[SOGGA11] Ca9Sn3O2 [P-3m1, trigonal], neutral calcium vacancy (V(Ca)) (14-fold site), 28-atom cell, from the pure elements (remark: doubtful: it includes the strain energy of another functional's geometry): formation energy = 1.03 eV
[DFT-PBEsol] Y6GaTe5 [C2/m], (010) surface, 6.4 Å film: work function = 3.15 eV